Task: estimate the r2SCAN meta-GGA result for SrGeO2 (Pmmn).
Answer: mean high-frequency relative permittivity 3.621 and zero-frequency electronic refractive index (directional average) 1.903

Task: estimate the r2SCAN meta-GGA result for monoclinic BeMg3SeTe3 (Cm).
Answer: mean high-frequency relative permittivity 5.301 and zero-frequency electronic refractive index (directional average) 2.302